- a-Si:H with 10 at.% H (H12Si108 model), reaction Si-Si + H2S → Si-SH + H-Si of one molecule with one Si-Si bond, at one 2.36 Å bond picked as typical, with the attacked Si bonded to 4 Si, and the leaving Si to 4 Si at angles of 88°, 102° and 111° to the bond, in the product: r²SCAN+rVV10 (remark: a learned potential made the glass; other bonds change too) interatomic distance between the attacked and leaving silicon atoms 3.36 Å, interatomic distance from the attacked Si center to the S of the reacting molecule 2.73 Å, separation between the incoming molecule's S and the transferred H 3.14 Å, distance between the leaving Si and the transferred H 1.53 Å